{"compound": "a-In–Ga–Zn–O with cation ratio In:Ga:Zn = 3:1:2", "system": "In atom (bonded to 5 O; 3.27 Å from the defect) at an O vacancy (charge +2; the missing O was bonded to 1 In, 1 Ga and 1 Zn; nearest metals Zn at 1.8 Å, Ga at 2.0 Å, In at 2.6 Å, In at 3.3 Å and In at 3.4 Å)", "method": "LAK on r2SCAN geometries", "remark": "such values missed their lab check, which had only other elements; a learned potential made the glass; the structure isn't a minimum in HSE06", "¹¹⁵In C_Q [MHz]": 104}
{"compound": "A-lanthanum(III) oxide", "system": "Cr atom occupying a La lattice site, charge 0, spin 3/2, about Cs symmetry, nucleus: O with 1 Cr at 1.93 Å and 3 La at 2.46 to 2.56 Å, 1.93 Å from the atom with the most spin, mean of 2 alike", "method": "r2SCAN on HSE06 geometries", "remark": "in a test radical the isotropic part was over 25% off the all-electron value", "isotropic part of the ¹⁷O hyperfine tensor [MHz]": -3.81, "anisotropic ¹⁷O hyperfine coupling constant b (A∥ = a + 2b) [MHz]": 3.25}
{"compound": "TS2 (aqueous Si–Ge cleavage by OH⁻, SiH2(GeH3)-GeH3 cluster model of SiGe)", "system": "6 further explicit waters, etchant at 1 mol/L, associative path; at this point: Si-Ge breaks", "method": "B3LYP-D4/C-PCM", "internuclear distance of the scissile Si–Ge bond to the leaving group [Å]": 2.535, "absolute value of the imaginary frequency [cm⁻¹]": 65}
{"compound": "periodic bulk crystal of LiF", "space_group": "Fm-3m", "system": "etch reaction LiF(s) + Htfac(g) → Li(tfac)(g) + HF(g) (tfac = trifluoroacetylacetonate)", "method": "ωB97M-V//r2SCAN+rVV10", "remark": "only r2SCAN+rVV10 has a lab check's verdict", "ΔE_overall per atom removed [eV]": 2.02}
{"compound": "zincblende zinc(II) sulfide", "system": "Bi atom occupying a S lattice site, chemical potentials referenced to the elemental phases", "method": "r2SCAN with HSE06 band edges", "remark": "not checked against measurements", "formation energy for EF in the middle of the band gap [eV]": 4.18, "energetically most favorable charge state, Fermi level halfway between VBM and CBM [e]": 0.00}
{"compound": "gaseous Pt(CO)2(NMe3)", "system": "name: dicarbonyl(trimethylamine)platinum", "method": "ωB97M-V//ωB97X-D3(BJ)", "remark": "not checked against measurements", "first vertical ionization energy [eV]": 7.99, "AIE [eV]": 7.02, "adiabatic electron affinity (optimised anion fragmented but still loosely held together) [eV]": 0.46, "E(neutral) − E(anion) at the optimised anion geometry (weakly bound fragments) [eV]": 1.10}
{"compound": "cubic Y2O3", "space_group": "Ia-3", "system": "Al on Y's site next to Al on Y's site, charge 0, C1 symmetry, atom: the defect's Al with the shorter distance to its nearest O, with 4 O as neighbours", "method": "r2SCAN", "remark": "the structure may be metastable in r2SCAN", "maximum eigenvalue of the atom's 3×3 on-site Hessian block (all other atoms frozen) [eV/Å²]": 20.9, "on-site IFC (intermediate axis, other atoms fixed) [eV/Å²]": 18.3, "smallest eigenvalue of the on-site force-constant matrix with all other atoms held fixed [eV/Å²]": 15.8}
{"compound": "monolayer PtS2 on a polar monolayer of α-In2Se3-type Al2Te3", "system": "2×2 on √3×√3 cells, rotated by 30°, the polar layer strained to fit, as the polar layer's dipole switches from away from PtS2 to toward it", "method": "rev-vdW-DF2 with spin-orbit coupling", "remark": "not checked against measurements; rough, as the gap is nearly or fully closed", "change in the interlayer electrostatic potential offset (mean over PtS2 atoms minus mean over polar-layer atoms) [V]": 1.085}
{"compound": "perovskite SrTiO3 with 4 Ca for Sr and 4 Hf for Ti in 8 formula units", "system": "one quasi-random cell, stress-free, space group P1, pseudocubic axes a ≤ b ≤ c", "method": "PBEsol", "remark": "not checked against measurements; the perovskite cell's tilts and polarity may come from its cation order; omits the quantum motion that keeps real SrTiO3 non-polar; includes local shifts around the defects", "average polar shift of Ti in the a direction [Å]": 0.029, "average b-axis polar displacement of titanium atoms [Å]": 0.086, "average polar shift of Ti in the c direction [Å]": 0.038}
{"compound": "gas-phase dissociative electron attachment e⁻ + NbO(OH)(OiPr)2 → Nb(OH)(OiPr)2⁻ + O", "method": "ωB97M-V//ωB97X-D3(BJ)", "remark": "not checked against measurements", "0 K thermochemical threshold energy [eV]": 7.44}
{"compound": "amorphous In-Ga oxide (In:Ga = 2:1)", "system": "O atom (bonded to 2 In and 1 Ga; 3.08 Å from the defect) at an O vacancy (charge 0; the missing O was bonded to 2 In and 1 Ga; nearest metals Ga at 1.5 Å, In at 1.9 Å, In at 2.4 Å, In at 3.2 Å and Ga at 3.3 Å)", "method": "r2SCAN", "remark": "such values missed their lab check; a learned potential made the glass", "¹⁷O NMR quadrupolar coupling parameter C_Q [MHz]": 3.75, "quadrupole asymmetry parameter η": 0.39}
{"compound": "InSb", "space_group": "F-43m", "system": "in shear on (111) along [11-2], other stresses relaxed", "method": "r2SCAN", "length of the most stretched In–Sb bond at 0% shear strain [Å]": 2.840, "length of the most stretched In–Sb bond at 1.4% shear strain [Å]": 2.842, "length of the most stretched In–Sb bond at 3.5% shear strain [Å]": 2.847, "length of the most stretched In–Sb bond at 7% shear strain [Å]": 2.853, "length of the most stretched In–Sb bond at 10.5% shear strain [Å]": 2.860, "length of the most stretched In–Sb bond at 14% shear strain [Å]": 2.867}
{"compound": "reaction Al(N(CH3)2)* → Al* + N(CH3)2* on Al/Rh-terminated RhAl(110) precovered with 4.0 Cl per nm²", "system": "supercell area of 1.01 nm²", "method": "rev-vdW-DF2", "remark": "this method missed its lab check on clean surfaces' barriers; the barrier may be too high, as the path starts above the reactants' lowest state; the layer rearranges into a higher form than its reference, and a lower one may exist", "activation barrier relative to the adsorbed reactant [eV]": 1.62, "change in transition-state energy from the clean surface, with both energies relative to the gas [eV]": 0.50}
{"compound": "initially bare m-HfO2(-111) after adsorption of 1.5 HBr/nm²", "system": "1.31 nm² supercell", "method": "r2SCAN+rVV10", "E_HOMO of the slab's top half (vs. vacuum level) [eV]": -6.99, "E_CBM − E_vac for the slab's top half [eV]": -2.62}
{"compound": "clean Al(111)", "system": "band of the C-H stretch of CH3 bonded to N (mixed with the antisymmetric C-H stretch of CH3 bonded to N; the higher in wavenumber of 2 such; 2 modes per cell) at the reacting site after the step SiMe3(NMe2) → SiMe3* + NMe2*, 1.1 nm² surface cell", "method": "r2SCAN+rVV10", "remark": "not checked against measurements; the product may have lower forms", "out-of-plane IR intensity per cell [km/mol]": 31}
{"compound": "Ti(NMe2)4 adsorbed on hydroxylated β-Ga2O3(010), with 5.8 terminal OH and 5.8 bridging OH per nm²", "system": "coverage 0.73 per nm², reacted: TiC8H25N4 (with H from the surface, on O)", "method": "rev-vdW-DF2//r2SCAN+rVV10", "remark": "not checked against measurements; other products may be lower", "reactive adsorption energy from the gas (negative if exothermic) [eV]": -1.33}
{"compound": "Si adatom on bare ZrN(100)", "method": "r2SCAN+rVV10", "remark": "the program warned about an electronic state", "distance to the closest N atom at the energetically most favorable site [Å]": 1.85, "zad − z_top(clean) at the lowest-energy site [Å]": 1.63, "Bader charge at the lowest-energy site [e]": -0.32, "abs(ms) of the adatom from Hirshfeld partitioning, lowest-energy adsorption site [μ_B]": 0.00}
{"compound": "Ni3Si", "space_group": "Pm-3m", "system": "Cu migration by the vacancy mechanism, on Ni's site, paired with a vacancy of Ni", "method": "RPBE on r2SCAN geometries", "remark": "not checked against measurements; an upper bound; activation energies built on it missed their lab check", "3D migration barrier [eV]": 0.92, "highest transition-state energy among the impurity hops, referenced to the ground-state impurity–vacancy complex [eV]": 0.65}
{"compound": "monoclinic ZrO2", "space_group": "P21/c", "system": "N on O's site next to Ti on Zr's site, charge +2, spin 1/2, on the O site with 3 Zr at a mean 2.09 Å, about C1 symmetry, nucleus: N with 1 O at 1.36 Å, 1 Ti at 2.02 Å and 1 Zr at 2.37 Å, part of the defect and with the most spin", "method": "r2SCAN on HSE06 geometries", "e²Qq/h (¹⁴N) [MHz]": -5.75, "∫(ρ↑ − ρ↓) dV over the atom's Voronoi cell [electrons]": 0.770}
{"compound": "gaseous V(iPr)Cl3", "system": "name: trichloro(isopropyl)vanadium", "method": "CCSD(T)//ωB97X-D3(BJ)", "remark": "not checked against measurements", "vertical EA [eV]": 2.61, "adiabatic EA [eV]": 3.08}
{"compound": "amorphous Ga-Zn oxide (Ga:Zn = 1:1)", "system": "O atom (bonded to 2 Ga and 1 Zn; 3.68 Å from the defect) at interstitial H (charge -1; as a hydroxyl; nearest metals Zn at 2.4 Å, Ga at 2.4 Å, Zn at 2.4 Å, Zn at 2.6 Å and Ga at 3.2 Å)", "method": "LAK on r2SCAN geometries", "remark": "such values missed their lab check; a learned potential made the glass; metals trap two of the electrons; includes a lasting rearrangement of the glass", "¹⁷O NMR quadrupolar coupling parameter C_Q [MHz]": 4.55}
{"compound": "reaction Ir(C2H4)2(acac)* → Ir(C2H4)(acac)* + C2H4* on Ir(211) precovered with 7.7 CO per nm²", "system": "1.82 nm² cell, acac: acetylacetonate", "method": "r2SCAN+rVV10//rev-vdW-DF2", "remark": "the same calculation in rev-vdW-DF2 missed its lab check on clean surfaces' barriers; DFT didn't follow the whole path; the clean surface's value is doubtful; it binds differently on the clean surface", "change in transition-state energy from the clean surface, with both energies relative to the gas [eV]": 3.26}
{"compound": "otherwise hydrogen-terminated Ge(110) surface", "system": "band of the bend of GeH bonded to three Ge (4 modes per cell) beside the reacting site before the step B2H6(g) → BH3* + BH3(g) (at two bonded surface atoms (bare Ge and bare Ge)), 1.4 nm² surface cell", "method": "rev-vdW-DF2", "intensity-weighted harmonic frequency ΣI_iω_i/ΣI_i [cm⁻¹]": 543}
{"compound": "HfZrO4", "space_group": "Pc", "system": "Al on Hf's site next to Ta on Hf's site, polar orthorhombic phase, Hf and Zr in alternate (001) planes, charge 0, atom: O with 1 Al at 2.04 Å, 2 Zr at 2.16 to 2.40 Å and 1 Ta at 2.23 Å, 2.0 Å from the defect", "method": "PBEsol ΔSCF on r2SCAN geometries", "remark": "such values missed their lab check", "O 1s core-level shift relative to the same site in the perfect crystal [eV]": -0.22, "ΔEB(O 1s) relative to the perfect-crystal O site average [eV]": 0.00}